Sr-Al compound SrAl4 (space group I4/mmm), Zr(Sr) center, 1 in 5 by optB88-vdW -> density of states within about 0.4 eV of the Fermi energy 0.433 states/eV per atom
Os (space group P63/mmc), Ru(Os) center, 1 in 36 by PBEsol -> density of states within about 0.4 eV of the Fermi energy 0.570 states/eV per atom
WGeSi (space group P4/nmm), neutral Va(Ge) center, 24-atom cell by PBEsol -> density of states within about 0.4 eV of the Fermi energy 0.361 states/eV per atom
titanium chromium nitride Ti3CrN4 (space group P4/mmm), B(N) center (next to 6 Ti), 1 in 16 by r²SCAN -> density of states within about 0.4 eV of the Fermi energy 0.353 states/eV per atom, spin polarization ratio near the Fermi energy 3.22 %, total magnetization of the cell 10.74 μ_B, largest local magnetic moment (spin contribution) 2.714 μ_B
Al by PBEsol -> density of states within about 0.4 eV of the Fermi energy 0.408 states/eV per atom, G_Hill 29.74 GPa, E_VRH 79.54 GPa, elastic stiffness c11 112.8 GPa, elastic stiffness c12 65.91 GPa, elastic stiffness c44 34.84 GPa [experimental value: shear modulus 26 GPa (fcc), Young's modulus 71 GPa (350 K), C11 108 GPa (fcc, single crystal, 298 K), C12 61.3 GPa (cubic, single crystal, 298 K), C44 28.2 GPa (300 K)]
WMoGeSi3 (space group P4mm), Pb(Mo) center, 1 in 4 by MS2 -> density of states within about 0.4 eV of the Fermi energy 0.329 states/eV per atom
SiAl7 (space group P4/mmm), neutral Al(Si) center, 32-atom cell by PBE -> density of states within about 0.4 eV of the Fermi energy 0.368 states/eV per atom
Y-Ga compound YGa2 (space group P6/mmm) by PBE -> density of states within about 0.4 eV of the Fermi energy 0.448 states/eV per atom
rutile-type RhO2, F(O) center, 1 in 16 by r²SCAN -> density of states within about 0.4 eV of the Fermi energy 0.544 states/eV per atom
Si2CGe (space group R3m), neutral Si(C) center (next to 3 Ge and 1 Si), 32-atom cell by PBE+D3(BJ) -> density of states within about 0.4 eV of the Fermi energy 0.150 states/eV per atom
Ti2CGe MAX phase by r²SCAN (remark: doubtful: the average over energy may be far from the value at the Fermi level itself, and can even change the other way) -> density of states within about 0.4 eV of the Fermi energy 0.394 states/eV per atom
Fe-Pt-Ni compound FePtNi6 (space group P4/mmm) by TPSS -> density of states within about 0.4 eV of the Fermi energy 1.148 states/eV per atom, spin polarization ratio near the Fermi energy -54.70 %, largest local magnetic moment (spin contribution) 2.911 μ_B
Ag-Cu-Al compound AgCuAl2 (space group Pmm2), In(Ag) center, 12.5% In by PBE -> density of states within about 0.4 eV of the Fermi energy 0.311 states/eV per atom
niobium tungsten sulfide NbW3S8 (space group Pmm2), neutral Va(W) center (site 2 of 3), 24-atom cell by GFN1-xTB (tight binding) -> density of states within about 0.4 eV of the Fermi energy 0.402 states/eV per atom
GaCCl (space group P-3m1), neutral Ga interstitial, 24-atom cell by LDA -> density of states within about 0.4 eV of the Fermi energy 0.148 states/eV per atom
ZrCuSi2 (space group P4/nmm) by LDA (remark: doubtful) -> density of states within about 0.4 eV of the Fermi energy 0.343 states/eV per atom